First-principles data

## thermal ALD of Rh on Rh(111) using Rh(C2H4)2(acac) and CH3CH(CH3)OH, doses: 10 Pa for 2 s then 100 Pa for 10 s, with 5 s purges, acac: acetylacetonate
a mean-field microkinetic model on optB88-vdW//rev-vdW-DF2 (worse than guessing on published processes) results
remark: this model missed its lab check; the model has no sink for the precursor's carbon, so any that stays limits growth; saturation is unsure, as dense layers rebuild the surface; no growth of Rh, with solid C favoured; that may be false, as this functional puts deposition too far uphill
net Rh growth per cycle (200 °C): 0.00 atoms/nm²
net Rh growth per cycle (300 °C): 0.013 atoms/nm²
net Rh growth per cycle (400 °C): 0.074 atoms/nm²

## thermal ALD of RhSi on Si-terminated MnP-type RhSi(011) (axes b < a < c) from RhCp(CO)2, then SiH4, then H2, doses: 10 Pa for 2 s then 100 Pa for 10 s then 100 Pa for 10 s, with 5 s purges
a mean-field microkinetic model on RPBE//rev-vdW-DF2 (worse than guessing on published processes) results
remark: this model missed its lab check; the model has no sink for the precursor's carbon, so any that stays limits growth; no growth of RhSi; that may be false, as this functional puts deposition too far uphill
net Rh growth per cycle (200 °C): 0.00 atoms/nm²
net Si growth per cycle (200 °C): 0.00 atoms/nm²